Computed values

crystal; case; theory; remark; ⁶⁷Zn C_Q [MHz]
amorphous In-Zn-O with In:Zn = 1:2; "Zn atom (bonded to 5 O; 3.85 Å from the defect) at an O vacancy holding one H (charge +1; as H on metal; the missing O was bonded to 3 Zn; nearest metals Zn at 1.7 Å, Zn at 1.8 Å, Zn at 2.7 Å, Zn at 2.9 Å and Zn at 3.2 Å)"; LAK on r2SCAN geometries; "such values missed their lab check; a learned potential made the glass"; 11.7
amorphous Ga-Zn-O with Ga:Zn = 1:2; Zn atom (bonded to 5 O at 2.00 to 2.10 Å), defect-free, quenched sample 3; HSE06 on r2SCAN geometries; "such values missed their lab check; a learned potential made the glass"; 19.8